Computed values

crystal  space group  case  method  remark  result
amorphous-phase InGaZnO4  -  O atom (bonded to 2 In, 1 Ga and 1 Zn at 1.84 to 2.35 Å), pristine, quenched model 7  r2SCAN with semicore states  such values missed their lab check; a learned potential made the glass  electric quadrupole coupling constant C_Q of the O-17 nucleus -2.62 MHz
baddeleyite-type HfO2  -  H interstitial defect neighboring a H interstitial defect, charge +1, spin 1/2, about C1 symmetry, nucleus: Hf with 7 O at 2.05 to 2.26 Å, 5.64 Å from the atom with the most spin  DD-PBE0 on HSE06 geometries  this charge is never the stable one  integrated spin magnetization in the atom's Voronoi volume 0.009 electrons
LaRu2Al2B  P4/mmm  r2SCAN structure  HSE06 + Boltzmann transport with a constant mean free path  the same calculation in r2SCAN missed its lab check  ordinary RH at 295 K (H ∥ a, low-field limit, negative if electron-like) 8.28 ×10⁻¹⁰ m³/C; weak-field ordinary Hall constant at 295 K for a c-axis field (positive if hole-like) 0.647 ×10⁻¹⁰ m³/C; directionally averaged low-field Hall coefficient R0 at T = 295 K 5.73 ×10⁻¹⁰ m³/C
amorphous TiO2 with 4.1 OH per nm²  -  tetrakis(dimethylamido)hafnium adsorbed on a full inhibitor layer of acetylacetone (enol) (bound by Hacac + OH* → C5H7O2* + H2O; 2.0 per nm²), 1.46 nm² cell  HSE06-D3(BJ)//r2SCAN+rVV10  not checked against measurements; one patch of a glass that a learned potential made  molecular E_ads, negative for exothermic adsorption -1.17 eV
adsorbed SiHCl3 on Rh(211)  -  -  optB88-vdW//rev-vdW-DF2  the same calculation in rev-vdW-DF2 missed its lab check on binding energies; some starts fell apart, so it may be short-lived  ΔG_ads (harmonic approximation, 200 °C, 10 Pa) 0.23 eV; ΔG_ads (harmonic approximation, 300 °C, 10 Pa) 0.47 eV; ΔG_ads (harmonic approximation, 400 °C, 10 Pa) 0.71 eV
reaction Cr(PF3)2⁺(g) → Cr(PF3)⁺(g) + PF3(g)  -  -  ωB97M-V//ωB97X-D3(BJ)  not checked against measurements  energy change on dissociation at 0 K 0.79 eV
surface-bound Al(CH3CH(CH2)CH3)3 on RhAl (110), Al/Rh-terminated  -  -  detailed balance with unit sticking on rev-vdW-DF2  this method missed its lab check on binding energies; some starts fell apart, so it may be short-lived  base-10 logarithm of the desorption rate constant in s⁻¹ at 200 °C 0.5; base-10 logarithm of the desorption rate constant in s⁻¹ at 300 °C 3.8; base-10 logarithm of the desorption rate constant in s⁻¹ at 400 °C 6.0
gaseous ZrCp(NMe2)3  -  name: (cyclopentadienyl)tris(dimethylamido)zirconium  B2GP-PLYP-D3(BJ)//ωB97X-D3(BJ)  not checked against measurements; the ion is at best metastable  adiabatic electron affinity EA_ad -0.33 eV; anion vertical electron detachment energy (VEDE) 0.24 eV